formula & system & theory & remark & result \\
\hline
a shorted capacitor of polar (Pca21) Hf0.5Zr0.5O2 (001) between Ti-ended TiN(111) electrodes & 8 cation planes thick, ordered alloy, rock-salt TiN strained to fit the film, single domain, polarization counted from cubic fluorite, with Sn in place of all the outermost cations at its top interface, polarized toward the top interface & RPBE on r²SCAN+rVV10 geometries & the same calculation in HSE06 missed its lab check; an interface reacted & electron injection barrier at the electrode from which the polarization points away 0.89 eV; electron injection barrier at the electrode to which the polarization points 1.64 eV; p-type Schottky barrier with polarisation pointing away from the interface 3.30 eV; φBp at the interface where P points from the film into the electrode 2.56 eV \\
a shorted capacitor of polar (Pca21) Hf0.5Zr0.5O2 (001) between Mo(110) electrodes & 8 cation planes thick, ordered alloy, bcc Mo strained to fit the film, abrupt single-domain model, polarization counted from cubic fluorite, with W in place of all the outermost cations and 1 O added for each outermost cation at its top interface, polarized toward the top interface & PBEsol on r²SCAN+rVV10 geometries & the same calculation in HSE06 missed its lab check & electron injection barrier at the electrode to which the polarization points 1.31 eV \\